PBEsol predicts that monoclinic Ge3Si4C3 (No. 8) has a volume per atom of 14.1 Å^3/atom.